crystal	space group	case	method	average volume per atom [A^3/atom]
Ge₇C	#215	(111)-plane biaxial strain: +0.8%	CHGNet 0.3.0 (machine-learned potential)	20
Sc₃CP	#63	-	r2SCAN+SOC	17